Simulation summary

1. reaction Ga(CF3)2(g) + e⁻ → Ga(CF3)⁺(g) + CF3⁻(g) + e⁻: B2GP-PLYP-D3(BJ)//ωB97X-D3(BJ) (remark: not checked against measurements) thermochemical threshold energy at 0 K 7.92 eV
2. EI fragmentation FeBr + e⁻ → Br⁺ + Fe + 2e⁻ in the gas phase: B2GP-PLYP-D3(BJ)//ωB97X-D3(BJ) (remark: not checked against measurements; includes a large, rough spin-orbit shift; a ground state's spin is unsure) thermochemical threshold energy at 0 K 14.48 eV
3. zinc-blende InAs (F-43m), Al on the In site, neutral, defect concentration 1 × 10²⁰ cm⁻³: r2SCAN + T-matrix and Boltzmann transport (remark: this method missed its lab check; the host's gap nearly or wholly closes in this functional) mean phonon-defect scattering rate (0.5 THz) 0.050 ns⁻¹, mean phonon-defect scattering rate (1 THz) 1.3 ns⁻¹, mean phonon-defect scattering rate (1.5 THz) 14 ns⁻¹, mean phonon-defect scattering rate (2 THz) 58 ns⁻¹
4. alpha-quartz SiO2, Cr on the Si site, charge -2, spin 2, about C2 symmetry, nucleus: O with 1 Si at 1.56 Å and 1 Cr at 1.98 Å, 1.98 Å from the atom with the most spin, mean of 2 alike: HSE06 net p spin on the atom (in its PAW sphere) 0.017 electrons
5. gaseous VF3, name: vanadium trifluoride: ωB97M-V without VV10//ωB97X-D3(BJ) (remark: not checked against measurements) mean static electronic polarizability 4.53 Å³
6. ScCu2Si2 (I4/mmm): r²SCAN (remark: not checked against measurements) share of the projected density of states at the Fermi level (Sc s orbitals) 1 %, share of the projected density of states at the Fermi level (Sc p orbitals) 1 %, share of the projected density of states at the Fermi level (Sc d orbitals) 44 %, share of the projected density of states at the Fermi level (Si s orbitals) 1 %, share of the projected density of states at the Fermi level (Si p orbitals) 31 %, share of the projected density of states at the Fermi level (Si d orbitals) 1 %
7. the gas-phase reaction MoO2I → MoO2 + I: a collision-limit estimate on ωB97M-V//PBE0-D3(BJ) with Lindemann falloff (remark: not checked against measurements) log10 of an upper bound on the rate constant in s⁻¹ (300 °C, in 100 Pa of N2) -14.1
8. hydrogenated amorphous silicon carbonitride (SiCN:H) with 21% H (modelled as Si46N32C26H28), reaction Si-N + H2O → Si-OH + H-N of one molecule with one Si-N bond, at one 1.81 Å bond picked as typical, with the attacked Si bonded to 3 N and 1 C, and the leaving N to 3 Si at angles of 113° and 121° to the bond: PBE0-D3(BJ) on r2SCAN+rVV10 geometries (remark: the same calculation in r2SCAN+rVV10 missed its lab check on reaction energies; the glass is a bond-switching model; other bonds change too; this glass's gap and easiest reactions may be those of defects) reaction energy (from the free gas and the empty glass, negative if favourable) 0.92 eV